Calculated properties

Q: What does DFT (PBEsol) give for DyVO4 (dysprosium orthovanadate) (I4_1/amd)?
A: The heat of formation is -3.03 eV per atom.